As measured, NiFe (tetrataenite, P4/mmm) has a density of 8.28 g/cm³. GGA-PBE gives NiFe [I41/amd] a density of 8.359 g/cm³, a mean distance to the nearest neighbour of 2.513 Å, a lattice constant a of 3.553 Å, a lattice constant c of 7.209 Å and a mean distance from the Fe site to its 12 nearest neighbours of 2.525 Å. PET-OMat-S (machine-learned potential) gives BaMg<sub>2</sub>Bi<sub>2</sub> [P-3m1] (+2.4% uniaxial strain along [0001], other dimensions held) (remark: without LO-TO splitting) a top optical phonon of 210 cm-1. GGA-PBE predicts that ZrIr<sub>4</sub>Ga [F-43m] (remark: doubtful: it includes the strain energy of another functional's geometry) has an energy of formation of -0.2 eV/atom. MACE-MPA-0 (machine-learned potential) predicts that HfNb<sub>3</sub>WC<sub>5</sub> [R3m] (-1% biaxial strain in the (0001) plane) has an energy relative to the unstrained cell of 3.719 meV/atom and a mean in-plane stress, positive in tension of -5.244 GPa. SevenNet-l3i5 (machine-learned potential) gives ordered Mg<sub>0.5</sub>Cd<sub>0.5</sub>S<sub>0.5</sub>Se<sub>0.5</sub> [P3m1] (-0.8% biaxial strain in the (10-10) plane) a volume of 26 Å³/atom. GGA-PBEsol predicts that alpha-quartz SiO<sub>2</sub> [P3<sub>1</sub>21] (-2% biaxial strain in the (0001) plane) has an energy relative to the unstrained cell of 2.913 meV/atom and a mean in-plane stress, positive in tension of -1.726 GPa. PET-OMat-S (machine-learned potential) gives cubic perovskite LaAlO<sub>3</sub> (-3% uniaxial strain along [001], other dimensions held) an energy relative to the unstrained cell of 11.10 meV/atom and a uniaxial stress, positive in tension of -11.17 GPa. PW91 predicts that Pd<sub>3</sub>Cu<sub>3</sub>Sn<sub>2</sub> [R-3m] has a density of states within about 0.2 eV of the Fermi level of 0.354 states/eV per atom. PET-OMAD-S (machine-learned potential) gives GePb<sub>7</sub> [P-43m] an energy of formation of 0.3 eV/atom. GGA-PBEsol gives ReCoNiAl [P4mm] (on the lattice of FeCoNiAl) a net moment of 0.1 μB/atom. PBE+D3(BJ) gives Mg<sub>2</sub>ZnCl<sub>6</sub> [C2/m] (remark: doubtful) a hole mass (harmonic mean over directions) of 2.268 m_e. vdW-DF2 gives ScB3O6 [C2] a computed smallest direct gap of 4.216 eV. GGA-PBEsol gives LaPb3 [Pm-3m] (remark: doubtful) a density of states within about 0.2 eV of the Fermi level of 0.664 states/eV per atom and a mean Fermi velocity of 5.247 10⁵ m/s. PET-OMAD-S (machine-learned potential) predicts that ordered Sn<sub>0.125</sub>Si<sub>0.875</sub>C [P3m1] has an energy of formation of -0.1 eV/atom. HSE06@PBE predicts that In<sub>5</sub>S<sub>5</sub>Cl [P2<sub>1</sub>/m] (+1.5% biaxial strain in the (001) plane) has a computed smallest direct gap of 1.993 eV. GGA-PBEsol predicts that ScTaP2 [P-3m1] (+3% biaxial strain in the (0001) plane) has a strain normal to the (0001) plane of -2.431 %. PET-OMat-S+D3(BJ) (machine-learned potential) predicts that K<sub>2</sub>Li<sub>3</sub>GaO<sub>4</sub> [P2<sub>1</sub>/c] (+0.8% biaxial strain in the (001) plane) has a volume of 12 Å³/atom. GGA-PBEsol predicts that InAl<sub>2</sub>As<sub>3</sub> [I-4m2] (on the lattice of InAl2Sb3) has a mean distance to the nearest neighbour of 2.697 Å and a mean distance from the As site to its 4 nearest neighbours of 2.722 Å. HSE06@PBE predicts that ordered CdS<sub>0.625</sub>Se<sub>0.375</sub> [Pm] (+1% uniaxial strain along [001]) has a computed band gap of 1.7 eV. PET-OMAD-S (machine-learned potential) predicts that ordered Cd<sub>0.5</sub>Hg<sub>0.5</sub>S [P3m1] (+0.75% biaxial strain in the (0001) plane) (remark: without LO-TO splitting) has a top optical phonon of 286 cm-1. r2SCAN+rVV10 predicts that Ge<sub>2</sub>C<sub>3</sub> [R3m] (-0.75% biaxial strain in the (0001) plane) has a lattice constant a of 2.851 Å, a lattice constant c of 46.77 Å, a density of 5.486 g/cm³, a mean distance to the nearest neighbour of 1.769 Å, a shortest distance from Ge to its first shell of neighbours of 1.853 Å and a longest distance from Ge to its first shell of neighbours of 2.502 Å. GGA-PBE gives Mg6As2BiSb [Ama2] (remark: doubtful: the gap is so narrow that the bands may be inverted) a hole mass (harmonic mean over directions) of 0.172 m_e. GGA-PBE gives L10 CoPd a density of 10.28 g/cm³, a mean distance to the nearest neighbour of 2.658 Å, a lattice constant a of 2.672 Å, a lattice constant c of 3.740 Å and a mean distance from the Co site to its 12 nearest neighbours of 2.663 Å. GGA-PBE gives GaAlNAs [P3m1] (+1% biaxial strain in the (0001) plane) a volume of 17 Å³/atom.